First-principles data

Calculations on W on Zn's site in ZnInGaO4 (R3m) (ordered model, charge +4) with hybrid DFT (HSE06) (remark: its small supercell probably lowers the symmetry) yield an on-site force constant of W (softest direction) of 47.6 eV/Å², an on-site force constant of W (intermediate direction) of 68.3 eV/Å² and an on-site force constant of W (stiffest direction) of 68.4 eV/Å².